DFT results

Crystal	Symmetry	Method	Result
monoclinic MgFe$_2$Pd$_8$	C2/m	r2SCAN meta-GGA	Mg-site V$_{zz}$ -0.49 ×10²¹ V/m²; asymmetry parameter of the electric field gradient at Mg 0.25; unsigned quadrupole coupling constant (QCC) of Mg 2.34 MHz; highest nuclear quadrupole resonance frequency of magnesium 0.695 MHz; Fe-site V$_{zz}$ -1.65 ×10²¹ V/m²; asymmetry parameter of the electric field gradient at Fe 0.91
orthorhombic LaSc$_2$O$_4$	Cmcm	r2SCAN meta-GGA	La-site V$_{zz}$ 10.5 ×10²¹ V/m²; asymmetry parameter of the electric field gradient at La 0.33; unsigned quadrupole coupling constant (QCC) of La 52.2 MHz; highest nuclear quadrupole resonance frequency of lanthanum 11.1 MHz; Sc-site V$_{zz}$ -2.50 ×10²¹ V/m²; asymmetry parameter of the electric field gradient at Sc 0.53
KCr(SeO4)2	C2/m	r2SCAN meta-GGA	K-site V$_{zz}$ -2.11 ×10²¹ V/m²; asymmetry parameter of the electric field gradient at K 0.11; unsigned quadrupole coupling constant (QCC) of K 3.08 MHz; highest nuclear quadrupole resonance frequency of potassium 1.54 MHz; Cr-site V$_{zz}$ -1.10 ×10²¹ V/m²; asymmetry parameter of the electric field gradient at Cr 0.73
triclinic C$_{15}$H$_{13}$ClNO$_2$PSe	P$\bar{1}$	r2SCAN+rVV10	P-site V$_{zz}$ 7.08 ×10²¹ V/m²; asymmetry parameter of the electric field gradient at P 0.87; N-site V$_{zz}$ -8.10 ×10²¹ V/m²; asymmetry parameter of the electric field gradient at N 0.11; unsigned quadrupole coupling constant (QCC) of N 4.00 MHz; highest nuclear quadrupole resonance frequency of nitrogen 3.11 MHz
monoclinic Cu2 Hg1 Se2 Sn1 Te2	C2, monoclinic	r2SCAN+rVV10	Te-site V$_{zz}$ 36.0 ×10²¹ V/m²; asymmetry parameter of the electric field gradient at Te 0.71; Se-site V$_{zz}$ 21.2 ×10²¹ V/m²; asymmetry parameter of the electric field gradient at Se 0.62
CaY2O4	Fd-3m	r2SCAN meta-GGA	Ca-site V$_{zz}$ 0.00 ×10²¹ V/m²; Y-site V$_{zz}$ -6.06 ×10²¹ V/m²; asymmetry parameter of the electric field gradient at Y 0.00; O-site V$_{zz}$ -0.29 ×10²¹ V/m²; asymmetry parameter of the electric field gradient at O 0.00; unsigned quadrupole coupling constant (QCC) of O 0.177 MHz
orthorhombic Y$_3$Ge$_2$Se	Immm	r2SCAN meta-GGA	Ge-site V$_{zz}$ 3.59 ×10²¹ V/m²; asymmetry parameter of the electric field gradient at Ge 0.56; unsigned quadrupole coupling constant (QCC) of Ge 17.0 MHz; highest nuclear quadrupole resonance frequency of germanium 2.76 MHz; Se-site V$_{zz}$ -1.50 ×10²¹ V/m²; asymmetry parameter of the electric field gradient at Se 0.07
Pr2MgGe2	P4/mbm	r2SCAN meta-GGA	Mg-site V$_{zz}$ -0.33 ×10²¹ V/m²; asymmetry parameter of the electric field gradient at Mg 0.00; unsigned quadrupole coupling constant (QCC) of Mg 1.59 MHz; highest nuclear quadrupole resonance frequency of magnesium 0.476 MHz; Ge-site V$_{zz}$ -8.92 ×10²¹ V/m²; asymmetry parameter of the electric field gradient at Ge 0.93